According to r²SCAN+rVV10, Bi8 Pb1 Sc7 Te24 (R3m) has a K0 of 30 GPa.
At the r2SCAN meta-GGA level, Hf4 Li1 Lu1 O39 Zr15 (P1) shows a K0 of 189 GPa.
According to r²SCAN+rVV10, S6 Si2 Sn1 (Fdd2) has a K0 of 22 GPa.
According to r²SCAN+D4, BiCu2SbS4 (P21/m) has a K0 of 57 GPa.
According to r²SCAN+rVV10, As1 Hg2 K12 Te5 (R-3m) has a K0 of 16 GPa.
According to r2SCAN meta-GGA, O10 Pb3 Ru3 (I-4m2) has a K0 of 152 GPa.
According to r²SCAN+rVV10, Cs9 P1 Te3 (Pm-3m) has a K0 of 13 GPa.
According to r²SCAN+rVV10, Cd14 Ge1 Te16 (I-42m) has a K0 of 39 GPa.
According to r2SCAN meta-GGA, Co2 Mn1 Sb1 (Cmcm) has a K0 of 88 GPa.
At the r2SCAN meta-GGA level, Ca1 Hf1 La1 Lu1 O6 (Pc) shows a K0 of 161 GPa.
According to r²SCAN+U, GaAs3O9 (C2/c) has a K0 of 64 GPa.
At the r2SCAN meta-GGA level, Cd2 Hf3 N2 (R-3m) shows a K0 of 140 GPa.
According to DFT (PBEsol), TaNb2O6 (P42/mnm) has a K0 of 244 GPa.
At the r²SCAN+U level, Ca7 Mn8 O48 Te8 Zn1 (P312) shows a K0 of 119 GPa.
At the r2SCAN meta-GGA level, As4 Li3 O12 (C2/m) shows a K0 of 86 GPa.
At the r²SCAN+U level, LiFe5O8 (P4332) shows a K0 of 173 GPa.
At the r2SCAN meta-GGA level, Hf5NbC6 (P-3m1) shows a K0 of 257 GPa.
According to r2SCAN meta-GGA, In3 Sr5 (I4/mcm) has a K0 of 24 GPa.
At the r2SCAN meta-GGA level, Ir2 K6 O9 (Cmcm) shows a K0 of 36 GPa.
According to r2SCAN meta-GGA, Ac2 As1 N1 (P2₁/m) has a K0 of 62 GPa.
According to r2SCAN meta-GGA, Sc2HfIr2Au2 (I4/mmm) has a K0 of 170 GPa.
At the r²SCAN+rVV10 level, BaAuSb (P63/mmc) shows a K0 of 53 GPa.
According to r2SCAN meta-GGA, In(TeO4)(OH) (P-1) has a K0 of 38 GPa.
According to r²SCAN+rVV10, S3 Sb4 Se3 (P2₁/m) has a K0 of 27 GPa.